Computed values

VNi6Si [P4/mmm] (+0.8% uniaxial strain along [100]) was studied in MACE-MPA-0 (machine-learned potential), where its volume equals 11.0 A^3/atom.

Within SevenNet-0 (machine-learned potential), CoFeY2Ge4 [C2] (C2 ordered phase) is found to have a volume of 18.1 A^3/atom.

ZnHgMg2SeTe3 [Pmm2] was studied in hybrid DFT (HSE06), where its formation energy equals -0.78 eV atom⁻¹.

La5BaS8 [I-4] was studied in BLYP, where its density of states within about 0.4 eV of the Fermi energy equals 0.681 states/eV per atom.

Within DFT-PBEsol, RuScRb2O6 [Fm-3m] is found to have a lowest ω_opt(Γ) (< 0 if imaginary) of 131.4 cm-1.

Within PET-OMAD-S (machine-learned potential), PbPtSr [P213] ((001) plane strained biaxially by +3%, remaining dimensions unchanged) is found to have an E(ε) − E(0) of 16.84 meV/atom and an average in-plane stress (tensile positive) of 2.725 GPa.

AuPdSb2 [P-3m1] (at 2 GPa) was studied in hybrid DFT (HSE06), where its volume equals 21.6 A^3/atom.

Within MACE-MPA-0 (machine-learned potential), NaFeP [P4/nmm] (at 1.5 GPa) is found to have a volume of 15.7 A^3/atom.